Experiment gives Ca3O8V2 (R3c) a density of 3.177 g/cm³ (X-ray density). We ran r2SCAN on monoclinic Ca₃O₈V₂ [C2/m, no. 12] and found that its mass density is 3.46 g/cm³, its energy above the lowest-energy combination of other phases is 0 meV per atom and its cohesive energy per atom is 6.02 eV per atom.